Simulation summary

1. monoclinic HfO2, tungsten–calcium defect pair (W_Hf–Ca_Hf), charge -1, spin 1/2, about C1 symmetry, nucleus: W with 7 O at 1.90 to 2.22 Å, part of the defect and with the most spin: DD-PBE0 on HSE06 geometries (remark: transition-metal guests' couplings missed their lab check; much of the isotropic part may be the PAW potential's error; the PAW potential made test molecules' isotropic parts too large; the orbital term is left out, and may be large; the isotropic part lacks core polarization) tungsten-183 isotropic HFCC -197 MHz
2. ZnGaInO4 (space group P2/m, #10), tungsten–lithium defect pair (W_In–Li_Zn), Ga and Zn ordered in rows, charge 0, spin 1, on the In site with 6 O at a mean 2.19 Å, about C1 symmetry, nucleus: W with 6 O at 1.98 to 2.13 Å, part of the defect and with the most spin: DD-PBE0 on HSE06 geometries (remark: transition-metal guests' couplings missed their lab check; sensitive to the k-mesh; much of the isotropic part may be the PAW potential's error; the PAW potential made test molecules' isotropic parts too large; rough, as it's sensitive to the k-mesh; the orbital term is left out, and may be large; the isotropic part lacks core polarization) tungsten-183 isotropic HFCC -136 MHz